compound & system & theory & remark & result \\
\hline
the gas-phase ligand exchange ZrF4 + SiH(CH3)3 → ZrHF3 + SiF(CH3)3 & - & r2SCAN-D4//ωB97X-D3(BJ) & not checked against measurements & 298 K reaction enthalpy 70.4 kJ mol⁻¹ \\
the gas-phase oxidative addition PtCl2(CO)2 + HF → PtHCl2F(CO)2 & - & ωB97M-V//ωB97X-D3(BJ) & this method missed its lab check on transition metals' reaction enthalpies & 298 K reaction enthalpy 171.3 kJ mol⁻¹; reaction Gibbs free energy (T = 100 °C, p = 1 bar) 220.3 kJ mol⁻¹; reaction Gibbs free energy (T = 200 °C, p = 1 bar) 233.8 kJ mol⁻¹; reaction Gibbs free energy (T = 300 °C, p = 1 bar) 247.2 kJ mol⁻¹; reaction Gibbs free energy (T = 400 °C, p = 1 bar) 260.6 kJ mol⁻¹ \\
bimolecular gas-phase exchange SiH$_{2}$I$_{2}$ + Al(CH$_{3}$)$_{2}$Cl → SiHClI$_{2}$ + AlH(CH$_{3}$)$_{2}$ & - & CCSD(T)//ωB97X-D3(BJ) & not checked against measurements & 298 K reaction enthalpy 86.3 kJ mol⁻¹ \\
the gas-phase protolysis MoO(OH)3Cl + H2O → MoO(OH)4 + HCl & - & PBE0-D3(BJ)//ωB97X-D3(BJ) & the same calculation in ωB97M-V missed its lab check on transition metals' reaction enthalpies & 298 K reaction enthalpy 37.6 kJ mol⁻¹ \\
bimolecular gas-phase exchange SiH$_{2}$I$_{2}$ + SiF$_{4}$ → SiHFI$_{2}$ + SiHF$_{3}$ & - & CCSD(T)//ωB97X-D3(BJ) & not checked against measurements & 298 K reaction enthalpy 15.8 kJ mol⁻¹ \\
the gas-phase oxidative addition Rh(acac)(cod) + CH3CH2I → Rh(C2H5)(acac)(cod)I & acac: acetylacetonate, cod: 1,5-cyclooctadiene & PBE0-D3(BJ)//ωB97X-D3(BJ) & the same calculation in ωB97M-V missed its lab check on transition metals' reaction enthalpies & 298 K reaction enthalpy 17.2 kJ mol⁻¹ \\
the gas-phase reaction MoH2Cp2 + C6H5OH → MoH2(OC6H5)Cp + CpH & second reactant: a molecular model of a phenolic hydroxyl; surface modeled: an oxidised carbon mask, or a resist & PW6B95-D3(BJ)//ωB97X-D3(BJ) & not checked against measurements & 298 K reaction enthalpy 152.5 kJ mol⁻¹ \\
gas-phase conversion of WBr₅ to W(PH₂)Br₄ via protonolysis by PH₃ with release of HBr & - & PBE0-D3(BJ)//ωB97X-D3(BJ) & the same calculation in ωB97M-V missed its lab check on transition metals' reaction enthalpies; strong spin-orbit coupling is left out & 298 K reaction enthalpy 26.4 kJ mol⁻¹ \\
the gas-phase protolysis TaH3Cp2 + HBr → TaH2Cp2Br + H2 & - & PBE0-D3(BJ)//ωB97X-D3(BJ) & the same calculation in ωB97M-V missed its lab check on transition metals' reaction enthalpies & 298 K reaction enthalpy -86.8 kJ mol⁻¹ \\
reaction of WH$_{2}$(CH$_{3}$)$_{4}$ with H$_{2}$ to form WH$_{3}$(CH$_{3}$)$_{3}$ and CH$_{4}$ in the gas phase & - & ωB97M-V//ωB97X-D3(BJ) & this method missed its lab check on transition metals' reaction enthalpies & 298 K reaction enthalpy -74.1 kJ mol⁻¹; reaction Gibbs free energy (T = 100 °C, p = 1 bar) -79.5 kJ mol⁻¹; reaction Gibbs free energy (T = 200 °C, p = 1 bar) -80.7 kJ mol⁻¹; reaction Gibbs free energy (T = 300 °C, p = 1 bar) -81.5 kJ mol⁻¹; reaction Gibbs free energy (T = 400 °C, p = 1 bar) -82.0 kJ mol⁻¹ \\
gas-phase protolysis MoHCp(CO)3 + HCl → MoHCl(CO)3 + CpH & - & ωB97M-V//ωB97X-D3(BJ) & this method missed its lab check on transition metals' reaction enthalpies & 298 K reaction enthalpy 141.7 kJ mol⁻¹; reaction Gibbs free energy (T = 100 °C, p = 1 bar) 122.9 kJ mol⁻¹; reaction Gibbs free energy (T = 200 °C, p = 1 bar) 118.0 kJ mol⁻¹; reaction Gibbs free energy (T = 300 °C, p = 1 bar) 113.2 kJ mol⁻¹; reaction Gibbs free energy (T = 400 °C, p = 1 bar) 108.6 kJ mol⁻¹ \\
addition reaction Nb((CH$_{3}$)$_{3}$CN)(N(CH$_{3}$)$_{2}$)3(g) + Si$_{2}$H$_{6}$(g) → Nb(SiH$_{3}$NC(CH$_{3}$)$_{3}$)(N(CH$_{3}$)$_{2}$)3(SiH$_{3}$)(g) & - & r2SCAN-D4//ωB97X-D3(BJ) & not checked against measurements & 298 K reaction enthalpy -2.1 kJ mol⁻¹ \\